DFT results

Within r²SCAN, IrNiPd4 (Amm2, no. 38) (-1.5% isotropic strain within the (001) plane) (remark: doubtful: the run may have ended in a false, metastable or unconverged electronic or spin state) is found to have a net magnetic moment μ of 0.5 μB per atom.